vacant O site near the junction of SiO2 with the (110) surface of Si, 2.4 Å deep in the a-SiO2 layer measured from interface 1, bonded to 2 Si | TASK (remark: one site in one model; one charge is only metastable; the same calculation in HSE06 missed its lab check) | E_t − E_v (+1/0), Si -3.03 eV
interstitial Si near the interface of Si4O5N2 on Si(001), 1.2 Å into the Si from interface 1, bonded to 1 N + 1 O + 1 Si at charge +2, bonded to 1 N + 3 Si at charge 0 | TASK (remark: one site in one model; the same calculation in HSE06 missed its lab check) | E_t − E_v (+2/0), Si 0.06 eV
a Si dangling bond (backed by two Si and one O) with added S near the interface of HfO2/SiO2 on Si(001), 0.5 Å into the Si from interface 4, the lower (001) face of Si against SiO2 | DFT-r2SCAN (remark: one site in one model; a lower structure may be missing; the passivant also bonds to other atoms; its rebonding leaves an atom further out short of a bond; its depth differs with its charge; the same calculation in HSE06 missed its lab check) | E_t − E_v (0/-1), Si 0.08 eV
H interstitial near the Si(111) interface with Si3N4, distance to interface 2 = 3.1 Å, in a-Si3N4, CN(Si) = 2 at q = +1, CN(Si) = 1 at q = -1 | DFT-r2SCAN (remark: one site in one model; one charge is only metastable; includes a wider rearrangement of the stack; not converged with the cell's size; its depth differs with its charge; the same calculation in HSE06 missed its lab check) | E_t − E_v (+1/-1), Si 1.04 eV